Computed values

We ran PBEsol on AlBaInTe₄ [P4/nbm, tetragonal] and found that its m_h* (harmonic average over directions) is 0.735 mₑ, its modulus of rigidity (Hill average) is 12.46 GPa, its Young's modulus (Voigt–Reuss–Hill average) is 31.63 GPa, its C11 is 36.64 GPa, its C12 is 14.43 GPa and its C13 is 13.09 GPa. When O₃Pt₂S₃Si₂ [Cm, monoclinic] is calculated with HSE06, the m_h* (harmonic average over directions) is 0.968 mₑ. We ran r2SCAN on In3TaS4 [I-43m] (remark: doubtful) and found that its m_h* (harmonic average over directions) is 1.827 mₑ. When Na2CsNbO4 [I-42m] is calculated with GAM (remark: doubtful), the m_h* (harmonic average over directions) is 2.765 mₑ. When Ba₃S₄Sr [P4/mmm, tetragonal] is calculated with vdW-DF, the m_h* (harmonic average over directions) is 0.604 mₑ. We ran LDA on GaK₂Se₆Tl [Cm, monoclinic] (remark: doubtful: the gap is so narrow that the bands may be inverted) and found that its m_h* (harmonic average over directions) is 0.295 mₑ. When O₈PSc₂V [I4̄m2, tetragonal] is calculated with LDA, the m_h* (harmonic average over directions) is 5.207 mₑ. When Br₂ClY [P1, triclinic] is calculated with rev-vdW-DF2, the m_h* (harmonic average over directions) is 1.256 mₑ. When Ga₂Na₂S₃Se [C2, monoclinic] is calculated with r2SCAN+rVV10, the m_h* (harmonic average over directions) is 0.652 mₑ. When BiSSbTe₂ [Cm, monoclinic] is calculated with r2SCAN+D3(BJ), the m_h* (harmonic average over directions) is 0.239 mₑ. When CdS₂Te₂Zn₃ [Amm2, orthorhombic] is calculated with PBEsol, the m_h* (harmonic average over directions) is 0.237 mₑ, the modulus of rigidity (Hill average) is 23.28 GPa, the Young's modulus (Voigt–Reuss–Hill average) is 61.54 GPa, the ω_max(Γ) of the simulation cell is 276.1 cm^-1, the ΔE_mix vs. Amm2 CdZn₃S₄ and Amm2 CdZn₃Te₄ is 52.87 meV atom⁻¹ and the Poisson's ratio ν_H in the Hill approximation is 0.322. When BrClF₄HfK₂ [Cm, monoclinic] is calculated with vdW-DF3-opt1 (remark: doubtful), the m_h* (harmonic average over directions) is 3.397 mₑ. When BiNbO₄ [C2/c, monoclinic] is calculated with r2SCAN, the m_h* (harmonic average over directions) is 0.754 mₑ. We ran r2SCAN+D3(BJ)-ATM on ClCs₂F₃Pd [Amm2, orthorhombic] (remark: doubtful) and found that its m_h* (harmonic average over directions) is 3.101 mₑ. We ran PBEsol on Al₄C₂SSe [I4̄, tetragonal] and found that its m_h* (harmonic average over directions) is 0.432 mₑ, its modulus of rigidity (Hill average) is 63.62 GPa, its Young's modulus (Voigt–Reuss–Hill average) is 160.3 GPa, its C11 is 169.2 GPa and its C12 is 78.77 GPa. When KRb4CuO2Se [P4/mmm] is calculated with vdW-DF3-opt1 (remark: doubtful), the m_h* (harmonic average over directions) is 2.389 mₑ. When GaH₅K₂ [P4/mmm, tetragonal] is calculated with BLYP, the m_h* (harmonic average over directions) is 0.766 mₑ. We ran r2SCAN+D4 on BaMg₂O₈P₂ [R3̄, rhombohedral] and found that its m_h* (harmonic average over directions) is 2.168 mₑ. We ran AK13 on In3BP3Sb [Amm2] and found that its m_h* (harmonic average over directions) is 0.174 mₑ. When Ge₂S₂SeSn₂Te [Pm, monoclinic] is calculated with LDA, the m_h* (harmonic average over directions) is 0.321 mₑ, the modulus of rigidity (Hill average) is 20.34 GPa, the Young's modulus (Voigt–Reuss–Hill average) is 51.45 GPa, the ω_max(Γ) of the simulation cell is 251.1 cm^-1 and the Poisson's ratio ν_H in the Hill approximation is 0.265. When Lu2Si2Se7 [C2/m] is calculated with r2SCAN+D3(BJ), the m_h* (harmonic average over directions) is 0.552 mₑ. When AlNi₂SbZr₂ [I4̄2d, tetragonal] is calculated with GAM (remark: doubtful), the m_h* (harmonic average over directions) is 0.877 mₑ. We ran r2SCAN+SOC on AuC₄N₄Na₃ [R3c, rhombohedral] (remark: doubtful) and found that its m_h* (harmonic average over directions) is 4.238 mₑ. When AgIn₂LiSe₄ [I4̄, tetragonal] is calculated with r2SCAN, the m_h* (harmonic average over directions) is 0.452 mₑ. When FH₄K₅ [Immm, orthorhombic] is calculated with r2SCAN, the m_h* (harmonic average over directions) is 1.800 mₑ. When Al₂Ga₂N₃P [Cmm2, orthorhombic] is calculated with SCAN (remark: doubtful), the m_h* (harmonic average over directions) is 0.386 mₑ. We ran r2SCAN on AlF₆NaRb₂ [P3̄m1, trigonal] (remark: doubtful) and found that its m_h* (harmonic average over directions) is 9.128 mₑ. When Li₂Se₃SnSrTe [Cm, monoclinic] is calculated with r2SCAN, the m_h* (harmonic average over directions) is 0.686 mₑ, the ω_max(Γ) of the simulation cell is 341.1 cm^-1 and the ΔE_mix vs. I4̄2m Li₂SrSnSe₄ and I4̄2m Li₂SrSnTe₄ is 10.26 meV atom⁻¹. When BaCu₂Se₂SiTe₂ [C2, monoclinic] is calculated with PBEsol (remark: doubtful), the m_h* (harmonic average over directions) is 1.852 mₑ. We ran r2SCAN on BaZrS3 [C2/m] and found that its m_h* (harmonic average over directions) is 0.553 mₑ. When BrF₂Rb [P6₃/mmc, hexagonal] is calculated with AM05, the m_h* (harmonic average over directions) is 3.147 mₑ, the C11 is 23.59 GPa, the C12 is 12.14 GPa, the C13 is 15.10 GPa and the C33 is 28.88 GPa. When Ge₂S₇Sc₂ [C2/m, monoclinic] is calculated with optB86b-vdW, the m_h* (harmonic average over directions) is 0.582 mₑ.